Calculated properties

Task: estimate the PBE result for Mo3 Nb1 in P4/mmm, no. 123.
Answer: density of states within about 0.4 eV of the Fermi level 0.564 states/eV per atom

Task: estimate the PBE result for ZrTiTa2W2 in Pmma (1 + 1 superlattice).
Answer: density of states within about 0.4 eV of the Fermi level 0.729 states/eV per atom

Task: estimate the SCAN result for Co1 Ni1 Pd1 in P3m1, no. 156.
Answer: density of states within about 0.4 eV of the Fermi level 0.968 states/eV per atom, spin polarisation near the Fermi level -68.92 % and largest spin moment on one atom 2.042 μB

Q: What does r2SCAN give for Hf2 Zn1 in I4/mmm, no. 139?
A: The density of states within about 0.4 eV of the Fermi level is 0.631 states/eV per atom.

Task: estimate the r2SCAN result for TaSbNb2C2S2 in Pmm2 (1 + 1 superlattice).
Answer: density of states within about 0.4 eV of the Fermi level 0.266 states/eV per atom

Q: What does r2SCAN give for YMnCo in Imma?
A: The density of states within about 0.4 eV of the Fermi level is 0.729 states/eV per atom, the spin polarisation near the Fermi level is -30.29 % and the largest spin moment on one atom is 3.022 μB.

Task: estimate the rSCAN result for half-Heusler NiZnSb.
Answer: density of states within about 0.4 eV of the Fermi level 0.354 states/eV per atom

Task: estimate the AM05 result for Ag1 F1 Li1 in P2/m, no. 10 (1 + 1 superlattice).
Answer: density of states within about 0.4 eV of the Fermi level 0.094 states/eV per atom

Task: estimate the PBE result for TiNbRu2Al4 in P-4m2.
Answer: density of states within about 0.4 eV of the Fermi level 0.410 states/eV per atom

Q: What does PBE+D3(BJ) give for Hf1 S2 Se1 Te1 Zr1 in Pm, no. 6 (1 + 1 superlattice)?
A: The density of states within about 0.4 eV of the Fermi level is 0.154 states/eV per atom.

Q: What does rSCAN give for Ag5 Cu1 In2 in Pmm2, no. 25?
A: The density of states within about 0.4 eV of the Fermi level is 0.310 states/eV per atom.

Task: estimate the PBE result for RuIr in P4/nmm (2 + 2 superlattice).
Answer: density of states within about 0.4 eV of the Fermi level 0.973 states/eV per atom, Drude plasma energy (mean over directions) 9.231 eV, Drude plasma energy (in the basal plane) 9.516 eV, Drude plasma energy (along c) 8.632 eV, resistivity times mean free path, ρλ (mean over directions) 4.305 10⁻¹⁶ Ω m² and resistivity times mean free path, ρλ (in the basal plane) 4.024 10⁻¹⁶ Ω m²

Q: What does PBE give for CoPtNi4Cu2 in P3m1 (1 + 1 superlattice)?
A: The density of states within about 0.4 eV of the Fermi level is 1.180 states/eV per atom, the spin polarisation near the Fermi level is -62.77 % and the largest spin moment on one atom is 1.799 μB.

Q: What does PBE give for B2 Ir3 Lu1 in P6/mmm, no. 191?
A: The density of states within about 0.4 eV of the Fermi level is 0.328 states/eV per atom.

Task: estimate the LDA result for Mo1 Nb1 S2 Se2 in P-6m2, no. 187 (4 + 4 superlattice).
Answer: density of states within about 0.4 eV of the Fermi level 0.396 states/eV per atom

Q: What does r2SCAN give for SrNaInHg in P4/mmm (2 + 2 superlattice)?
A: The density of states within about 0.4 eV of the Fermi level is 0.573 states/eV per atom.

Q: What does PBE give for As2 Ba1 Ni1 Pd1 in P2/m, no. 10 (2 + 2 superlattice)?
A: The density of states within about 0.4 eV of the Fermi level is 0.676 states/eV per atom.

Task: estimate the PBE result for As4 Co1 Cu1 in P-1, no. 2.
Answer: density of states within about 0.4 eV of the Fermi level 0.338 states/eV per atom

Task: estimate the PBE result for Cu3 Ga1 in P63/mmc, no. 194.
Answer: density of states within about 0.4 eV of the Fermi level 0.312 states/eV per atom

Q: What does PBE give for Hf2 S1 Se1 Te2 in P3m1, no. 156?
A: The density of states within about 0.4 eV of the Fermi level is 0.216 states/eV per atom.

Q: What does PBEsol+SOC give for TaSnC2 in P3m1 (2 + 2 superlattice)?
A: The density of states within about 0.4 eV of the Fermi level is 0.252 states/eV per atom.

Q: What does LDA give for TaMoS4 in Cm?
A: The density of states within about 0.4 eV of the Fermi level is 0.499 states/eV per atom.

Task: estimate the PBE+D3(BJ) result for Mo1 Nb1 S4 in P-6m2, no. 187 (remark: doubtful).
Answer: density of states within about 0.4 eV of the Fermi level 0.358 states/eV per atom

Q: What does LDA (VWN) give for Ag2 Mg1 Sc1 in Fm-3m, no. 225?
A: The density of states within about 0.4 eV of the Fermi level is 0.652 states/eV per atom.